DFT results

MgIn2SnN4 (Pmn21) was studied in hybrid DFT (HSE06), where its calculated E_gap equals 1.51 eV.
Within DD-r2SCANH with spin-orbit coupling, AgTaI6 (R-3, no. 148) is found to have a calculated E_gap of 1.18 eV.
Within hybrid DFT (HSE06), Ag2NOF7 (P21, no. 4) is found to have a calculated E_gap of 2.69 eV.
Within r2SCAN+U, Lu2Cu6ScIn3O12 (R-3, no. 148) is found to have a calculated E_gap of 1.35 eV.
Within DFT (r2SCAN), CoNi6Cu (P4/mmm, no. 123) is found to have a calculated E_gap of 0.00 eV.
BaSbF5 (Pbcm, no. 57) was studied in hybrid DFT (HSE06), where its calculated E_gap equals 6.12 eV.
Within DFT (r2SCAN), In2TiSe5 (C2/m, no. 12) is found to have a calculated E_gap of 0.63 eV.
Within r2SCAN+U, K4Cu3O2(BO3) (Pnma, no. 62) is found to have a calculated E_gap of 2.25 eV.
Ba4PdP2 (I-42d, no. 122) was studied in hybrid DFT (HSE06), where its calculated E_gap equals 0.99 eV.
Within hybrid DFT (HSE06), LiHoS2 (R-3m, no. 166) (remark: 4f levels left out) is found to have a calculated E_gap of 2.82 eV.
AlTa3O3N4 (Amm2, no. 38) was studied in hybrid DFT (HSE06), where its calculated E_gap equals 2.54 eV.
GaGeP (P3m1, no. 156) was studied in hybrid DFT (HSE06), where its calculated E_gap equals 1.00 eV.
Cu2SiTe3 (Cmc21, no. 36) was studied in hybrid DFT (HSE06), where its calculated E_gap equals 1.05 eV.
Ag2CuSbS4 (I-42m, no. 121) was studied in hybrid DFT (HSE06), where its calculated E_gap equals 0.96 eV.
In experiments on LiInSe2 (Pna21), the band gap is 2.86 eV. LISe (Pna21, no. 33) was studied in hybrid DFT (HSE06), where its calculated E_gap equals 2.66 eV.
Within DFT (r2SCAN), Sc4MgB4N3 (P-3m1) is found to have a calculated E_gap of 0.00 eV.
KNaAl2Te4 (P4/mcc, no. 124) was studied in r2SCAN+rVV10, where its calculated E_gap equals 1.85 eV.
Within r2SCANh, Ag3Sn2Ge3P6 (I-43m, no. 217) is found to have a calculated E_gap of 0.63 eV.
Within hybrid DFT (HSE06), ZrNiGe half-Heusler is found to have a calculated E_gap of 0.82 eV.
Within hybrid DFT (HSE06), CuCdAlTe3 (Cm, no. 8) is found to have a calculated E_gap of 1.52 eV.
Ba3La2Ge2Se4 (R3m, no. 160) was studied in r2SCAN+rVV10, where its calculated E_gap equals 0.00 eV.
Ge4Te5 (P-3m1, no. 164) was studied in r2SCAN+rVV10, where its calculated E_gap equals 0.00 eV.
Tl2AgGa3Al4S12 (P21, no. 4) was studied in hybrid DFT (HSE06), where its calculated E_gap equals 3.68 eV.
TlGaAl2As4 (I-4, no. 82) was studied in r2SCAN+rVV10, where its calculated E_gap equals 1.07 eV.
Within hybrid DFT (HSE06), TeSe2 (R-3m, no. 166) is found to have a calculated E_gap of 0.41 eV.
Y3AgCuAuTe6 (P3, no. 143) was studied in hybrid DFT (HSE06), where its calculated E_gap equals 1.48 eV.
LiBa3CeMgCd4As7 (Pm, no. 6) was studied in DFT (r2SCAN), where its calculated E_gap equals 0.31 eV.
Ga2SnTe4 (I4) was studied in r2SCAN+rVV10, where its calculated E_gap equals 1.05 eV.
Within r2SCAN+rVV10, KMgHF2 (Pmma) is found to have a calculated E_gap of 5.44 eV.
In experiments on SiSe2 (phase not stated), the band gap is 2.4 eV. silicon(IV) selenide (I-4, no. 82) was studied in hybrid DFT (HSE06), where its calculated E_gap equals 3.32 eV.
Within hybrid DFT (HSE06), Zn2SnSiAs4 (I-4) is found to have a calculated E_gap of 1.35 eV.
Within hybrid DFT (HSE06), VRu3C (Pm-3m, no. 221) is found to have a calculated E_gap of 0.00 eV.